First-principles data

Calculations on Ba1 P1 Ru1 in P4/nmm, no. 129 (keeping the SrRuP lattice) with HISS yield a near-Fermi-level density of states (DOS, window half-width ≈ 0.2 eV) of 0.559 states/eV per atom.

Calculations on Al3 In1 P4 in P3m1, no. 156 ([0001], [1-100] shear strain component = +2.25%) with r2SCAN yield a min. optical phonon freq. at Γ (imag. as negative) of 60.64 cm^-1, a ⟨ε_∞⟩ of 7.800 and a directionally averaged long-wavelength refractive index of 2.793.

With r2SCAN, we obtain for F1 H3 Tl4 in I4/mmm, no. 139 (keeping the K4H3F lattice) an average distance from each atom to its closest neighbor of 2.761 angstrom and a mean distance d_avg of the 6 nearest atoms from the Tl site of 2.774 angstrom.

With PBEsol, we obtain for Ba2 La1 O6 Sb1 in Fm-3m, no. 225 a mean atomic volume of 16.0 Å³ per atom.

Calculations on Al1 Sb1 Ti1 in P4/nmm, no. 129 with r2SCAN yield a calculated density of 5.595 g/cm³, an average distance from each atom to its closest neighbor of 2.762 angstrom, a lattice parameter along the a axis of 3.838 angstrom, a c of 7.924 angstrom and a mean distance d_avg of the 8 nearest atoms from the Al site of 2.793 angstrom.

With HSE06, we obtain for Cu2CdSnTe4 in I-42m a calculated E_g^dir of 0.741 eV.

With LDA, we obtain for Mo1 Ni2 Pt1 in I-4m2, no. 119 a near-Fermi-level density of states (DOS, window half-width ≈ 0.2 eV) of 0.792 states/eV per atom and an avg. Fermi velocity v_F of 3.042 10⁵ m/s.

With PBEsol, we obtain for Mg2ZnP2 in P3m1 a mean atomic volume of 18.0 Å³ per atom.

With PBEsol, we obtain for As1 Ge2 Mg2 P3 in C2, no. 5 a bulk elastic modulus of 65 GPa.

Calculations on Co1 O6 Sn2 Zn1 in R3, no. 146 with r2SCAN yield a mean atomic volume of 11.4 Å³ per atom.

With PBEsol, we obtain for BeZn2CdSeTe3 in Pm (at 8 GPa) a mean atomic volume of 23.5 Å³ per atom.

Calculations on Cs2 I3 K1 in P-3m1, no. 164 with HSE06 yield a heat of formation of -1.72 eV atom⁻¹.

Calculations on Nb3 Rh2 Ti1 in P4mm, no. 99 (keeping the Hf3TiRh2 lattice) with LDA yield a near-Fermi-level density of states (DOS, window half-width ≈ 0.2 eV) of 1.252 states/eV per atom.

With r2SCAN, we obtain for NbCo3Al2 in P4/mmm a near-Fermi-level density of states (DOS, window half-width ≈ 0.4 eV) of 0.510 states/eV per atom.

Calculations on IrRu7 in Fm-3m with PET-MAD-S 1.6 (machine-learned potential) yield a heat of formation of 0.08 eV atom⁻¹.

With SG4, we obtain for Zr2Cu2GaAl in P-6m2 (on the lattice of Zr2Pt2GaAl) a near-Fermi-level density of states (DOS, window half-width ≈ 0.2 eV) of 0.708 states/eV per atom.

With LDA, we obtain for Cd3 Te7 Zn4 in R3m, no. 160 a hole effective mass (harmonic mean over directions) of 0.200 m_0.

With r²SCAN+rVV10, we obtain for SrLaPd2Sb2 in P-3m1 a near-Fermi-level density of states (DOS, window half-width ≈ 0.2 eV) of 0.293 states/eV per atom.

Calculations on Hg1 Te2 Zn1 in I-42d, no. 122 (at 4.5 GPa) with LDA yield a min. optical phonon freq. at Γ (imag. as negative) of 19.59 cm^-1.

Calculations on Ge1 Hf1 N4 Sn2 in Cm, no. 8 (under uniaxial strain of +3% in the [010] direction, other dimensions fixed) with PBEsol (remark: without LO-TO splitting) yield a highest optical phonon frequency at Γ of 746 cm^-1.

With PBEsol, we obtain for CsLiMnTe2 in I-4m2 (remark: not the ground state) a highest spin moment of any atom of 4.339 Bohr magnetons.

With M06-SX, we obtain for C2 Ge3 Sn1 in P3m1, no. 156 (at 7.5 GPa) a calculated bandgap of 0.00 eV.

Calculations on Al2 S8 Zn5 in I-4m2, no. 119 with PET-OMat-S (machine-learned potential) yield a mean atomic volume of 20.6 Å³ per atom.

With r2SCAN, we obtain for Br1 Cd1 S2 Sb1 in C2/m, no. 12 (remark: without LO-TO splitting) a highest optical phonon frequency at Γ of 325 cm^-1.